Computed values

Calculations on free-standing TiO2 in the rutile structure (P42/mnm, (110) slab, thickness = 6 cation layers) (2×1 cell, bare, doped with 1 Ce for Ti per 38 Å² cell, dopants in the second cation layer) with one-shot HSE06 on r2SCAN+rVV10 orbitals and geometries (remark: the same calculation in r2SCAN+rVV10 missed its lab check) yield a ΔE_seg(Ce) relative to the middle of the film, < 0 if favorable of -0.085 eV per Ce. With r2SCAN+rVV10, we obtain for a free-standing (101) film of 6 cation layers cut from tetragonal (P42/nmc) Hf0.5Zr0.5O2 (indexed on a 3.6 × 3.6 × 5.2 Å cell, Hf and Zr in alternate planes, bare, doped with 1 Ce for Hf per 45 Å² cell, dopants in the outermost cation layer) (remark: this method missed its lab check) a ΔE_seg(Ce) relative to the middle of the film, < 0 if favorable of -1.116 eV per Ce.